Simulation summary

r²SCAN gives Y₆Fe₂Ge [Immm] a states at the Fermi level of 0.52 per eV per atom.
r²SCAN gives Nb2Te2S [P21/m] a states at the Fermi level of 0.37 per eV per atom.
r²SCAN gives Rh3IrGa4 [P4/mmm] a states at the Fermi level of 0.37 per eV per atom.
r²SCAN gives Hf3As [C2/c] a states at the Fermi level of 0.50 per eV per atom.
r²SCAN gives HfZr₂Co₂Pd₂As₄ [Pm] a states at the Fermi level of 0.32 per eV per atom.
r²SCAN+rVV10 predicts that AmTl₉Po₆ [I4/m] has a states at the Fermi level of 0.37 per eV per atom.
r²SCAN+rVV10 predicts that CuSn₃As₄ [Pmn2₁] has a states at the Fermi level of 0.28 per eV per atom.
r²SCAN predicts that Sc₃MnIr₄ [P4/mmm] has a states at the Fermi level of 0.33 per eV per atom.